We ran optPBE-vdW on the (1 0 0) surface plane of PtZn3 [I4/mmm, #139] (9.5 Å thick film) and found that its electron work function is 4.66 eV. We ran PBEsol on the (010) surface of TiNi5 [Cmmm] (21.1 Å film) and found that its electron work function is 4.69 eV. When the (11-20) surface plane of HfWN [P3m1, #156] (4.7 Å thick film) is calculated with MS1, the electron work function is 3.01 eV. When a two-dimensional crystal of niobium disulphide [P-6m2, #187] (4-layer slab) is calculated with vdW-DF-C09, the electron work function is 6.11 eV. We ran PBEsol on the (0001) surface plane of hcp hafnium metal [P63/mmc, #194] (12.5 Å thick film) and found that its electron work function is 4.48 eV. As measured, Hf (P63/mmc) has a work function of 3.53 eV (thermionic). When a (110) surface slab of TiMo2 (roughly 11 Å in thickness, outermost Ti sites occupied by Al) is calculated with r²SCAN, the electron work function is 4.47 eV. When the (1 1 0) surface plane of Ir3CoSi2 [Pmc21, #26] (3.5 Å thick film) is calculated with HSEsol (remark: doubtful), the electron work function is 4.98 eV. When the (11-20) surface of FePd3 [R-3m] (5.4 Å film) is calculated with HSE06 (remark: doubtful: the cells may be in different spin or electronic states, so their differences needn't come from the stated change), the electron work function is 4.73 eV. When the (10-10) surface of Mg3La3AuIn2 [P-62m] (6.6 Å film) is calculated with HSE03, the electron work function is 2.73 eV. When the (110) surface of Hf2PdAu3 [P4mm] (4.9 Å film) is calculated with HISS, the electron work function is 4.57 eV. We ran HSE06 on the (1 0 0) surface plane of SrAuP [I-4m2, #119] (4.3 Å thick film) and found that its electron work function is 2.62 eV. We ran PBEsol on a (110) surface slab of Zr4NS (film thickness ca. 8 Å, Miller indices {100} in the underlying tetragonal lattice, O substitution at the outermost S positions) and found that its electron work function is 3.26 eV. We ran r²SCAN on the (100) surface of LaIr2GaGe [P4/nmm] (6.3 Å film) and found that its electron work function is 3.92 eV. We ran PBEsol on the (11-20) surface plane of La2FeCoO6 [R-3, #148] (10.9 Å thick film) and found that its electron work function is 4.68 eV. We ran r2SCAN+SOC on the (110) surface of Ti5Ru4Rh [P4/mmm] (8.6 Å film) and found that its electron work function is 4.55 eV. We ran N12 on the (0 1 0) surface plane of BaPtZn3 [Cmc21, #36] (18.0 Å thick film) (remark: doubtful: the cells may differ in a second way, such as a distortion that only some of them made, so their differences needn't come from the stated change) and found that its electron work function is 2.52 eV. When the (0001) surface plane of VRh3 [P63/mmc, #194] (10.7 Å thick film) is calculated with OFR2, the electron work function is 4.98 eV. We ran r²SCAN on the (11-20) surface of VWAl [P3m1] (8.7 Å film) and found that its electron work function is 4.53 eV. When a (10-11) surface slab of Ba4Au3 (roughly 9 Å in thickness, outermost Ba sites occupied by La) is calculated with HSE06, the electron work function is 2.65 eV. When the (0001) surface of hcp Sn [P63/mmc] (10.7 Å film) is calculated with LDA+SOC, the electron work function is 4.43 eV. Measurements on Sn (I41/amd) find a work function of 4.38 eV (clean surface in vacuum). When a (010) film of TiMo3 (about 9 Å thick ({110} on the underlying cubic axes), with Nb for the outermost Ti) is calculated with PBEsol, the electron work function is 4.61 eV. We ran vdW-DF3-opt1 on the (1 1 0) surface plane of TaNbW2 [P4/mmm, #123] (4.5 Å thick film) and found that its electron work function is 4.74 eV. When the (1 0 0) surface plane of PbTe2 [Pnnm, #58] (9.2 Å thick film) is calculated with BEEF-vdW, the electron work function is 4.49 eV. We ran vdW-DF2 on the (3 1 1) surface plane of purple plague (AuAl2) (12.7 Å thick film) and found that its electron work function is 4.84 eV.